First-principles data

## LaGaTe2 (space group No. 31)
TPSS results
volume: 29.6 Å³ per atom

## BaSrCaSnO (space group Pmm2), 2 + 2 superlattice
r2SCAN results
computed band gap: 0.00 eV

## RhPt2AlGa (space group No. 65), superlattice with 1/1 periodicity
r2SCAN results
volume: 14.6 Å³ per atom

## Sc4CoZnAlGa (space group No. 166), superlattice with 2/2 periodicity
PBEsol results
remark: doubtful
net moment: 0.06 μB per atom

## Li3AgH4Se2S2 (space group No. 3), superlattice with 2/2 periodicity
PBEsol results
mean electron mass: 0.40 electron masses

## CaCu2Sn2 (space group No. 12)
optB88-vdW results
density of states within about 0.4 eV of the Fermi level: 0.367 states/eV per atom

## PtCo3 (space group No. 221)
EAM (force field) results
Poisson's ratio (Hill average): 0.371
longitudinal speed of sound in a polycrystal: 4.522 km/s
transverse speed of sound in a polycrystal: 2.049 km/s
elastic Debye temperature: 301.6 K

## chromium sulfide chloride, sheet, 2L, θ = 180°, Cl atop Cr
LDA (VWN) results
net moment: 1.00 μB per atom

## CaRhSiN (space group No. 129)
HSE06 results
density of states within about 0.4 eV of the Fermi level: 0.111 states/eV per atom

## ZnGa2Se2S2 (space group No. 111), superlattice with 2/2 periodicity
HSE06 results
volume: 22.5 Å³ per atom

## RbAgC2 (space group No. 131)
PBEsol results
mean electron mass: 0.40 electron masses

## GdErB3C2 (space group Amm2), 1 + 1 superlattice
PBEsol results
energy of formation: -0.51 eV per atom

## Mn2FeGe3 (space group No. 65)
HSE06 results
remark: doubtful: it includes the strain energy of another functional's geometry
energy of formation: 0.18 eV per atom

## Hf2CuPd (space group No. 11), superlattice with 4/4 periodicity
r2SCAN results
volume: 17.4 Å³ per atom

## RuBC (space group P21/m), 2 + 2 superlattice
r2SCAN results
density of states within about 0.4 eV of the Fermi level: 0.398 states/eV per atom

## TiMoMgC (space group P63mc)
PBEsol results
volume: 14.5 Å³ per atom

## A15 vanadium-gallium
AM05 results
net moment: 0.16 μB per atom

## Ti2TaWMo2Co2 (space group No. 25), superlattice with 2/2 periodicity
PBEsol results
mean distance from Ta to its 14 nearest neighbours: 2.850 Å

## Mn2Co2SiGe (space group No. 187), superlattice with 1/1 periodicity
HSE06 results
net moment: 1.47 μB per atom

## K2ZrTiO6 (space group No. 8), superlattice with 1/1 periodicity
HSE06 results
energy of formation: -2.47 eV per atom

## CaLaTeSe (space group P4/mmm), 1 + 1 superlattice
WC results
remark: doubtful: it includes the strain energy of another functional's geometry
energy of formation: -1.74 eV per atom

## RbCsKCu3P2 (space group No. 166), superlattice with 2/2 periodicity
PBEsol results
mean electron mass: 0.43 electron masses

## ScCo2Al2 (space group I4/mmm)
PET-OMat-S (machine-learned potential) results
volume: 15.4 Å³ per atom

## NaLiB2C2 (space group No. 187), superlattice with 2/2 periodicity
PBEsol results
elastic Debye temperature: 1137 K